Calculated properties

Within HSE06@PBE, a 2D sheet of AgI4In (P2/m, No. 10) (1 monolayer) is found to have a theoretical bandgap energy of 1.6 eV.
AsSb3 (R-3m, No. 166) ((0001) biaxial strain, ε∥ = +1.5%) was studied in GGA-PBE, where its lattice parameter a equals 8.640 angstrom and its length of lattice vector c equals 11.19 angstrom.
B20 MnSi(001) surface (6.8 Å thick film) was studied in GGA-PBEsol, where its average DOS within approximately ±0.2 eV of the Fermi level equals 0.629 states/eV per atom, its spin polarization P close to the Fermi level equals -32.22 % and its largest atomic spin magnetic moment equals 2.769 μB.
Within r2SCAN meta-GGA, orthorhombic Cu2GeSe3(100) surface (6.1 Å thick film) (remark: doubtful: it includes the strain energy of another functional's geometry) is found to have a surface energy σ of 0.4 J m⁻².